DFT results

Al(CH3)ClI* → Al(CH3)I* + Cl* on the Al-terminated Al3Ti(110) surface was studied in optB88-vdW//rev-vdW-DF2 (remark: the same calculation in rev-vdW-DF2 missed its lab check), where its energy barrier for the surface reaction from the adsorbed initial state equals 0.22 eV and its energy of the activated complex relative to the reactant in the gas phase equals -1.66 eV.